Calculated properties

adsorbate-free Co (0001) facet, F atom (bonded to 3 Co of the surface) of the adsorbed product of the step WF6 → WF5* + F*, coverage 1.19 per nm² by PBEsol ΔSCF on r2SCAN+rVV10 geometries (remark: its lab check passed, but had no case like this; the product may have lower forms) => EB(F 1s) (EF = 0, calibrated to one experimental line) 683.85 eV
alpha-Al2O3 in #167, defect pair of a germanium substitutional on aluminum and a magnesium substitutional on aluminum, charge -1, spin 1/2, about C3 symmetry by HSE06 (remark: this charge is never the stable one) => total net spin on aluminum atoms 0.02 electrons, total net spin on germanium atoms 0.40 electrons, total net spin on magnesium atoms 0.00 electrons, total net spin on oxygen atoms 0.58 electrons